TaNb2Ni2Al7 in Cm, +2% biaxial strain in the (100) plane, other dimensions held by r2SCAN → electronic density of states near the Fermi level (within about 0.4 eV) 0.600 states/eV per atom, total energy per atom referenced to zero strain 12.22 meV atom⁻¹, average in-plane stress (tensile positive) 6.372 GPa
C12H16Cl2AuN4O2 in P-1, +1.6% biaxial strain in the (001) plane by r2SCAN (remark: doubtful: the average over energy may be far from the value at the Fermi level itself, and can even change the other way) → electronic density of states near the Fermi level (within about 0.4 eV) 0.074 states/eV per atom
Sr2NiO2Cl2 in I4/mmm, spins ferromagnetic by PBEsol → electronic density of states near the Fermi level (within about 0.4 eV) 0.415 states/eV per atom, DOS spin polarization near E$_F$ -46.41 %, largest on-site spin moment 0.519 μB
Ti4Co2CuIn4 in P2/m by BEEF-vdW → electronic density of states near the Fermi level (within about 0.4 eV) 0.777 states/eV per atom